DFT results

Q: What does DFT (r2SCAN) give for LiNiFeV2O8 (P-1) (element: Li)?
A: The binding energy averaged over all Li atoms in the crystal is 4.18 eV per atom, the mean deinsertion voltage from the starting composition to the Li-free host is 4.18 V, the ΔV/V_0 on Li insertion (V_0 = volume of the Li-free host) is 14.2 %, the E_hull of the fully Li-depleted phase (that phase excluded from the hull) is 46 meV per atom and the mean Li extraction potential from full to zero Li content is 4.18 V.

Task: estimate the DFT (r2SCAN) result for Lu4Zn15 (Pmmm).
Answer: computed band-gap energy 0.00 eV